Simulation summary

formula & space group & case & theory & remark & result \\
\hline
BiSbSTe$_2$ & Cm, #8 & - & optB88-vdW & - & hole mass (harmonic mean over directions) 0.255 m_e \\
Ta2GaC MAX phase & P63/mmc & Ge substituting for Ga, 1 in 8 & r2SCAN+SOC & doubtful: it includes the strain energy of another functional's geometry & substitution energy 0.4 eV \\
Sr$_2$CoO$_2$Cl$_2$ & I4/mmm, #139 & - & DFT-PBEsol & doubtful: two programs disagree under PBEsol & density of states within about 0.4 eV of the Fermi level 0.424 states/eV per atom \\
Mg2SeTe & P3m1 & - & DFT-r2SCAN & - & bulk modulus 43 GPa \\
BeZn$_3$Te$_4$ & P-43m, #215 & - & SCAN+rVV10 & - & formation energy -0.4 eV per atom \\
Bi2Sb2STe5 & P2/m & sheet, 2 layers & GW (G0W0 from r2SCAN) & - & theoretical smallest direct gap 0.871 eV \\
YAsTe & Pnma, #62 & substitutional bismuth on the tellurium site, site fraction 1/8 & DFT (LDA) & doubtful & substitution energy 1.7 eV \\
Ca$_2$Pt$_3$InAl$_4$ & P-4m2, #115 & neutral indium self-interstitial, 30-atom supercell, referenced to the pure elements & optB88-vdW & doubtful: it includes the strain energy of another functional's geometry & formation energy 1.8 eV \\